Calculated properties

- the gas-phase dissociation S(NMe2)2 → S(NMe2) + NMe2: r2SCAN-D4//ωB97X-D3(BJ) (remark: not checked against measurements) bond dissociation energy at 0 K 1.78 eV
- gas-phase dissociation Pt(MeCp)Me2(NH2) → PtMe2(NH2) + MeCp: r2SCAN-D4//ωB97X-D3(BJ) (remark: not checked against measurements) bond dissociation energy at 0 K 2.35 eV
- the gas-phase dissociation PH2(hmds) → PH2 + hmds, hmds: bis(trimethylsilyl)amido: r2SCAN-D4//ωB97X-D3(BJ) (remark: not checked against measurements) bond dissociation energy at 0 K 3.06 eV
- gas-phase dissociation YCl2(OSiMe3) → YCl(OSiMe3) + Cl: r2SCAN-D4//ωB97X-D3(BJ) (remark: not checked against measurements) bond dissociation energy at 0 K 5.29 eV
- gas-phase dissociation Pt(MeCp)HMe2 → Pt(MeCp)Me2 + H: PBE0-D3(BJ)//ωB97X-D3(BJ) (remark: not checked against measurements) bond dissociation energy at 0 K 2.77 eV
- gas-phase dissociation NiCl2(SMe2) → NiCl2 + Me2S: CCSD(T)//ωB97X-D3(BJ) (remark: not checked against measurements) bond dissociation energy at 0 K 1.12 eV
- the gas-phase dissociation ZrCl3(hmds) → ZrCl3 + hmds, hmds: bis(trimethylsilyl)amido: PBE0-D3(BJ)//ωB97X-D3(BJ) (remark: not checked against measurements) bond dissociation energy at 0 K 4.58 eV
- gas-phase dissociation Ge(hmds)(OH) → Ge(OH) + hmds, hmds: bis(trimethylsilyl)amido: r2SCAN-D4//ωB97X-D3(BJ) (remark: not checked against measurements) bond dissociation energy at 0 K 3.73 eV
- gas-phase dissociation MgCl(NEtMe) → Mg(NEtMe) + Cl: B2GP-PLYP-D3(BJ)//ωB97X-D3(BJ) (remark: not checked against measurements) bond dissociation energy at 0 K 4.81 eV
- gas-phase dissociation La(NEtMe)2(OH) → La(NEtMe)(OH) + NEtMe: r2SCAN-D4//ωB97X-D3(BJ) (remark: not checked against measurements) bond dissociation energy at 0 K 3.11 eV
- the gas-phase dissociation YH(tBu)2 → Y(tBu)2 + H: r2SCAN-D4//ωB97X-D3(BJ) (remark: not checked against measurements) bond dissociation energy at 0 K 2.93 eV
- gas-phase dissociation P(iPr)3 → P(iPr)2 + iPr: B2GP-PLYP-D3(BJ)//ωB97X-D3(BJ) (remark: not checked against measurements) bond dissociation energy at 0 K 2.70 eV